crystal	symmetry	system	method	remark	result
2H-MoSSe	-	freestanding sheet, thickness of 2 layers	r²SCAN+D3(BJ)	doubtful	CBM depth below vacuum 5.17 eV
Ta2WMo8	C2/m	(100) surface, 15.5 Å film	PBEsol	-	E_surf 3.51 J/m²